{"compound": "Br8In6Sn", "space_group": "R-3, rhombohedral", "method": "r2SCAN+rVV10", "bulk elastic modulus [GPa]": 14}